{"compound": "Cd3Hg2Te5", "space_group": "Cm", "system": "As substituting for Te (next to 4 Cd), 1 in 15", "method": "hybrid DFT (HSE06)", "calculated energy gap between occupied and unoccupied states [eV]": 0.000}
{"compound": "trigonal GeBi₄Te₇", "space_group": "P3̄m1, no. 164", "system": "Au_Bi defect (site 2 of 2), 1 in 12", "method": "DFT (PBEsol)", "calculated energy gap between occupied and unoccupied states [eV]": 0.024}
{"compound": "hexagonal ordered SrAuP₀.₅As₀.₅", "space_group": "P6̄m2, no. 187", "method": "revTPSS", "calculated energy gap between occupied and unoccupied states [eV]": 0.000}
{"compound": "InAl5As4Sb2", "space_group": "P3m1", "system": "Sn substituting for Al (site 4 of 5), 1 in 20", "method": "DFT (PBEsol)", "remark": "doubtful: the moment doesn't fit the electron count, so bands are partly filled on this k-mesh", "calculated energy gap between occupied and unoccupied states [eV]": 0.000}
{"compound": "orthorhombic Y₂Se₂Te", "space_group": "Immm, no. 71", "system": "P_Te defect, 1 in 7", "method": "evGW0@r²SCAN", "calculated energy gap between occupied and unoccupied states [eV]": 1.399}
{"compound": "RuPdGeSi", "space_group": "Pmn21", "system": "Pb substituting for Si, 1 in 8", "method": "hybrid DFT (HSE06)", "calculated energy gap between occupied and unoccupied states [eV]": 0.173}
{"compound": "monoclinic Sn₅Ge₈C", "space_group": "Cm, no. 8", "method": "r²SCAN+rVV10", "calculated energy gap between occupied and unoccupied states [eV]": 0.000}
{"compound": "orthorhombic In₆AlSb₇", "space_group": "Imm2, no. 44", "system": "neutral V_In defect (site 2 of 3), 28-atom cell", "method": "B1WC", "calculated energy gap between occupied and unoccupied states [eV]": 0.000}
{"compound": "monoclinic CaGeTe₂", "space_group": "Pm, no. 6", "system": "Al_Ge defect, 1 in 8", "method": "PBEsol0", "remark": "doubtful: the moment doesn't fit the electron count, so bands are partly filled on this k-mesh", "calculated energy gap between occupied and unoccupied states [eV]": 0.000, "cell spin magnetic moment [Bohr magnetons]": 0.750, "maximum atom-resolved spin moment [Bohr magnetons]": 0.210}
{"compound": "orthorhombic ordered In₀.₁₂₅Ga₀.₈₇₅Sb", "space_group": "Pmm2, no. 25", "system": "Ge_Ga defect (site 1 of 5), 1 in 14", "method": "DFT (r2SCAN)", "calculated energy gap between occupied and unoccupied states [eV]": 0.000}
{"compound": "hexagonal ordered Sn₀.₅Ge₀.₅", "space_group": "P6̄m2, no. 187", "system": "Si_Ge defect (site 3 of 3), 4.17% Si", "method": "DFT (r2SCAN)", "calculated energy gap between occupied and unoccupied states [eV]": 0.000}
{"compound": "monoclinic ordered Hg₀.₅Zn₀.₅S₀.₂₅Te₀.₇₅", "space_group": "Cm, no. 8", "system": "Al_Zn defect (next to 4 Te), 1 in 8", "method": "DFT (PBEsol)", "calculated energy gap between occupied and unoccupied states [eV]": 0.000}
{"compound": "tantalum(IV) selenide", "system": "Sb_Ta defect in a sheet, 1 in 12", "method": "hybrid DFT (HSE06)", "calculated energy gap between occupied and unoccupied states [eV]": 0.000}
{"compound": "Sr2MnS2F2", "space_group": "P-4m2", "system": "Fe substituting for Mn, 1 in 4", "method": "r²SCANh", "calculated energy gap between occupied and unoccupied states [eV]": 2.039, "cell spin magnetic moment [Bohr magnetons]": 1, "maximum atom-resolved spin moment [Bohr magnetons]": 4.340}
{"compound": "In4PAsSb2", "space_group": "Amm2", "system": "Te substituting for As, 1 in 4", "method": "hybrid DFT (HSE06)", "calculated energy gap between occupied and unoccupied states [eV]": 0.000}
{"compound": "monoclinic ordered PbS₀.₂Se₀.₆Te₀.₂", "space_group": "Cm, no. 8", "system": "neutral Pb_Se defect (site 1 of 3), 30-atom cell", "method": "DFT (PBEsol)", "calculated energy gap between occupied and unoccupied states [eV]": 0.000}
{"compound": "triclinic ordered In₀.₃₇₅Ga₀.₆₂₅As₀.₈₇₅Sb₀.₁₂₅", "space_group": "P1, no. 1", "system": "Al_Ga defect (site 2 of 5), 1 in 10", "method": "DFT (r2SCAN)", "calculated energy gap between occupied and unoccupied states [eV]": 0.000}
{"compound": "SiGe", "space_group": "Pmmn", "method": "GFN1-xTB (tight binding)", "calculated energy gap between occupied and unoccupied states [eV]": 0.000}
{"compound": "monoclinic Ga₄As₃Bi", "space_group": "C2, no. 5", "method": "hybrid DFT (HSE06)", "calculated energy gap between occupied and unoccupied states [eV]": 0.054}
{"compound": "monoclinic Sr₃Ga₂As₄", "space_group": "C2/c, no. 15", "system": "neutral V_As defect (site 2 of 2), 36-atom cell", "method": "evGW0@r²SCAN", "calculated energy gap between occupied and unoccupied states [eV]": 0.400}
{"compound": "ZrVO4", "space_group": "P2/c", "system": "neutral Cu interstitial, 24-atom cell", "method": "PBE0", "calculated energy gap between occupied and unoccupied states [eV]": 2.275, "cell spin magnetic moment [Bohr magnetons]": 5, "maximum atom-resolved spin moment [Bohr magnetons]": 1.550}
{"compound": "A-type yttrium sesquioxide", "system": "Nb_Y defect, 1 in 18", "method": "DD-RSH-CAM", "calculated energy gap between occupied and unoccupied states [eV]": 3.797, "cell spin magnetic moment [Bohr magnetons]": 2, "maximum atom-resolved spin moment [Bohr magnetons]": 1.211}
{"compound": "orthorhombic ordered W₀.₂₅Mo₀.₇₅Se₂", "space_group": "Imm2, no. 44", "system": "neutral V_Se defect (site 2 of 4), 24-atom cell", "method": "GFN1-xTB (tight binding)", "remark": "doubtful: it relaxed to a cell whose proportions differ from the given one's by over 8%", "calculated energy gap between occupied and unoccupied states [eV]": 0.081}
{"compound": "monoclinic KH₃Cu₂P₂O₈F₂", "space_group": "C2/m, no. 12", "method": "hybrid DFT (HSE06)", "calculated energy gap between occupied and unoccupied states [eV]": 3.891, "maximum atom-resolved spin moment [Bohr magnetons]": 0.805}